DFT results

r2SCAN meta-GGA predicts that Ca₃PtGa₃Sn₂ (P-62m) has a density of states at the Fermi energy of 0.25 per eV per atom.
r2SCAN meta-GGA gives Sc₂AgAu₂Zn₃ (P-4m2) a density of states at the Fermi energy of 0.51 per eV per atom.
r2SCAN meta-GGA predicts that Sr₂ScPd₃As₄ (P-4m2) has a density of states at the Fermi energy of 0.38 per eV per atom.
r2SCAN+rVV10 gives Y₆AuTe₅ (C2/m) a density of states at the Fermi energy of 0.27 per eV per atom.
r2SCAN meta-GGA predicts that Sr3PtIn3 (C2/m) has a density of states at the Fermi energy of 0.58 per eV per atom.
r2SCAN meta-GGA gives Ba₂Pd₄Ge₃Sb (P-4m2) a density of states at the Fermi energy of 0.52 per eV per atom.
r2SCAN meta-GGA gives Ca₂Ag₇ (Cmcm) a density of states at the Fermi energy of 0.34 per eV per atom.
r2SCAN meta-GGA gives Sr₃PtGa₃Ge₂ (P-62m) a density of states at the Fermi energy of 0.36 per eV per atom.
r2SCAN meta-GGA predicts that Sr3Zn2Ga9 (Immm) has a density of states at the Fermi energy of 0.31 per eV per atom.
r2SCAN meta-GGA predicts that ScNiAlN (P4/nmm) has a density of states at the Fermi energy of 0.35 per eV per atom.
r2SCAN meta-GGA predicts that Nb3Cu3C (Fd-3m) has a density of states at the Fermi energy of 0.50 per eV per atom.
r2SCAN meta-GGA predicts that ScRhPd₂ (P4/mmm) has a density of states at the Fermi energy of 1.03 per eV per atom.
r2SCAN meta-GGA predicts that SrAg₈In₃ (R3m) has a density of states at the Fermi energy of 0.48 per eV per atom.
r2SCAN meta-GGA gives BaBe₁₃ (Fm-3c) a density of states at the Fermi energy of 0.11 per eV per atom.
r2SCAN meta-GGA gives HfZr₂Ni (Cmcm) a density of states at the Fermi energy of 1.09 per eV per atom.
r2SCAN meta-GGA gives W₂B (I4/mcm) a density of states at the Fermi energy of 0.54 per eV per atom.